Computed values

compound	symmetry	system	method	remark	result
(100) RbO$_2$F$_2$ surface	C2/m, No. 12	10.0 Å thick film	DFT-HSE06	-	work function 6.72 eV
GaSn$_2$Sb	I-42d, No. 122	cadmium dopant on a gallium site ($\mathrm{Cd_{Ga}}$), 1 of 8 replaced	DFT-PBEsol	-	density of states within about 0.4 eV of the Fermi level 0.162 states/eV per atom
TiSn$_2$S$_2$Se$_4$	C2/m, No. 12	2D form, 2 layers thick	DFT (LDA)	-	work function 5.90 eV
Mg2Cr2O7	-	(110) film, about 15 Å thick (on the ordered crystal's own axes), with S for the outermost O	HISS	doubtful: the cells may be in different spin or electronic states, so their differences needn't come from the stated change	calculated band gap 0.62 eV
Mn4GaAl3	Pmmm	-	DFT-HSE06	-	density of states within about 0.4 eV of the Fermi level 0.381 states/eV per atom; spin polarisation near the Fermi level -43.91 %; largest spin moment on one atom 3.760 μB
Ca$_2$LaAu$_2$	P4/mbm, No. 127	-	DFT-PBEsol	-	formation energy -0.63 eV per atom
MgY2Ag	Fm-3m	Au substituting for Ag, 1 in 8	DFT-HSE06	-	density of states within about 0.4 eV of the Fermi level 0.686 states/eV per atom
HfNi$_2$Si$_2$	P4/nmm, No. 129	titanium dopant on a hafnium site ($\mathrm{Ti_{Hf}}$), 1 of 8 replaced	HISS	-	density of states within about 0.4 eV of the Fermi level 0.301 states/eV per atom
Ti$_6$N	P-31m, No. 162	-	DFT (LDA)	-	density of states within about 0.4 eV of the Fermi level 1.002 states/eV per atom
PdNb$_2$Se$_6$	C2/m, No. 12	neutral niobium self-interstitial ($\mathrm{Nb_{i}}$), simulation box of 27 atoms	rVV10	-	density of states within about 0.4 eV of the Fermi level 0.367 states/eV per atom
TiNbCAs	P-6m2, No. 187	phosphorus dopant on an arsenic site ($\mathrm{P_{As}}$) (next to 6 Ti), 1 of 8 replaced	DFT-PBEsol	-	density of states within about 0.4 eV of the Fermi level 0.345 states/eV per atom
(10-11) Mo$_6$Ni$_7$ surface	R-3m, No. 166	8.0 Å thick film	DFT-HSE06	-	work function 4.40 eV
(110) CaLaPdAu surface	F-43m, No. 216	10.2 Å thick film	DFT-PBEsol	-	work function 2.78 eV
Hf$_6$InGaN	P3m1, No. 156	-	mBEEF	-	formation energy -0.58 eV per atom
B3 beryllium telluride	-	iron dopant on a beryllium site ($\mathrm{Fe_{Be}}$), 1 of 16 replaced	DFT-PBEsol	-	net spin moment of the cell 4 μB; largest spin moment on one atom 3.109 μB
(11-20) In$_2$Al$_2$P$_3$As surface	P3m1, No. 156	6.1 Å thick film	sX-LDA	-	electron affinity 4.44 eV